Calculated properties

Task: estimate the PBEsol result for Ga$_{6}$Sc$_{2}$HfLa$_{3}$ (Cmmm, orthorhombic) (remark: doubtful: it relaxed to a cell whose proportions differ from the given one's by over 8%).
Answer: volume 21.5 Å³/atom

Q: What does r2SCAN give for Sn$_{3}$RhIr$_{2}$Mg$_{3}$ (P$\bar{6}$2m, hexagonal)?
A: The volume is 17.9 Å³/atom.

Q: What does PBEsol give for In$_{4}$PSb$_{3}$ (P3m1, trigonal)?
A: The volume is 32.2 Å³/atom.

Task: estimate the PBEsol result for Al$_{2}$GaHf (P4/mmm, tetragonal).
Answer: volume 16.5 Å³/atom

Q: What does r2SCAN give for WCdBa$_{2}$O$_{6}$ (I4/m, tetragonal)?
A: The volume is 14.6 Å³/atom.

Q: What does HSE06 give for Ag$_{3}$AuLa$_{2}$ (Pmm2, orthorhombic) (external pressure of 1 GPa)?
A: The volume is 24.6 Å³/atom.

Task: estimate the PBEsol result for AgNb$_{2}$ (I4/mmm, tetragonal).
Answer: volume 17.2 Å³/atom

Q: What does HSE06 give for CdGa4Bi4S (R3m)?
A: The volume is 30.8 Å³/atom.